Simulation summary

InGaAs2 (space group I-42d), (110) surface, 8.3 Å film by r2SCAN meta-GGA -> electron affinity (EA) 3.8 eV
La2Ir3PdAl4 (space group P-4m2), neutral Pd-on-La antisite, 40-atom cell, from the pure elements by rev-vdW-DF2 (remark: doubtful: it includes the strain energy of another functional's geometry) -> ΔE_f 2.4 eV
ScMnPb (space group P4/nmm) by HSE06 hybrid DFT -> mean atomic volume 22 Å^3/atom
MgMnSc2 (space group P4/mmm, tetragonal), neutral Sc on the Mg site (Sc_Mg), 32-atom cell by DFT (PBEsol) (remark: doubtful) -> net magnetic moment of the simulation cell (spin only) 6.865 Bohr magnetons
CsRb2Ag3As2 (space group R-3m), neutral As vacancy, 32-atom cell by mTASK -> calculated energy gap between occupied and unoccupied states 0.103 eV
Sc4IrCuAuIn (space group P2/m) by SevenNet-l3i5 (machine-learned potential) -> formation energy per atom -0.6 eV per atom
SnSi3CGe3 (space group R3m), (11-20) surface, 5.7 Å film by r2SCAN meta-GGA -> surface energy per unit area 1.3 J/m^2
Ag2AuPd4 (space group C2, monoclinic) by r2SCAN meta-GGA -> mean atomic volume 16 Å^3/atom